DFT results

Task: estimate the r2SCAN with half a core hole result for an O atom (neighbours Zn at 1.90 Å (which has 3 O), In at 2.10 Å (5 O), In at 2.10 Å (6 O)) in low-density non-crystalline InGaZnO$_4$ (mass density 4.75 g/cm³) (undefected host, quenched structure no. 6, broadening width 1 eV, energies corrected to reproduce the experimental peak in ZnO) (remark: such values missed their lab check; a learned potential made the glass).
Answer: O K-edge absorption onset at a cross section of 0.25 Mb 531.52 eV, O K-edge XAS intensity-weighted average energy (IWAE, 528–548 eV) 538.49 eV, X-ray absorption peak energy E$_p$ (O K edge, 1st of 4 peaks) 533.5 eV, O K-edge absorption peak energy (2nd of 4 peaks) 536.3 eV, oxygen K-edge NEXAFS peak position (3rd peak out of 4) 539.2 eV and energy of the 4th of 4 peaks in the oxygen K-edge X-ray absorption spectrum 543.5 eV